DFT results

At the r2SCAN+rVV10 level, amorphous Al65Si35 oxynitride with 25% N (remark: a learned potential made the glass) shows a mass density of 2.97 g/cc. At the r2SCAN+rVV10 level, melt-quenched amorphous SnO2–ZnO–Ga2O3–Al2O3 (76.2 mol% SnO2, 13.3 mol% ZnO, 5.5 mol% Ga2O3, 5 mol% Al2O3) (remark: a learned potential made the glass) shows a mass density of 6.104 g/cc, a Young's modulus of elasticity of 119.050 GPa, a mean cationic coordination number ⟨CN⟩ of 5.530, an average bond distance of 2.031 Å and a formation energy per atom (E_form) of -1.852 eV per atom. According to r2SCAN+rVV10, melt-quenched amorphous SiO2–Al2O3–B2O3–TiO2 (67.9 mol% SiO2, 16.7 mol% Al2O3, 6.8 mol% B2O3, 8.6 mol% TiO2) (remark: a learned potential made the glass; the cells have voids) has a mass density of 2.46 g/cc. According to r2SCAN+rVV10, melt-quenched amorphous HfO2–ZrO2–Al2O3 (55.1 mol% HfO2, 32.6 mol% ZrO2, 12.4 mol% Al2O3) (remark: a learned potential made the glass) has a mass density of 7.20 g/cc.